Simulation summary

MACE-MPA-0 (machine-learned potential) run on AgNi4Sn (No. 216) finished: ΔEf = 0.03 eV per atom
LDA run on NbZrAg (No. 107), in the unit cell of HfZrAg finished: DOS near EF (about ±0.2 eV) = 1.351 states/eV per atom, mean magnitude of the group velocity on the Fermi surface = 2.630 10⁵ m/s
SCAN run on InAl5P6 (No. 146) finished: ΔEf = -0.68 eV per atom
r²SCAN run on CdZn3Se2Te2 (No. 6), (010) in-plane biaxial strain of -3.6%, no out-of-plane cell relaxation (remark: without LO-TO splitting) finished: highest optical phonon frequency at Γ = 235 1/cm
r²SCAN run on TiNbZn2 (No. 123), uniaxial strain ε = -2% along [100] finished: DOS near EF (about ±0.2 eV) = 0.622 states/eV per atom, mean magnitude of the group velocity on the Fermi surface = 4.201 10⁵ m/s, strain energy per atom = 2.446 meV atom⁻¹, uniaxial stress σ (positive in tension) = -2.540 GPa
PET-OMAD-S (machine-learned potential) run on Rb2ZrCl2I4 (C2/m), +1.5% biaxial strain in the (001) plane (remark: without LO-TO splitting) finished: highest optical phonon frequency at Γ = 308 1/cm
PBEsol run on CuNiCo4 (No. 216) finished: lowest zone-center optical phonon frequency (negative if imaginary) = 56.50 1/cm
CAM-B3LYP run on Rb4I3BrF4 (Amm2) finished: computed smallest direct gap = 5.807 eV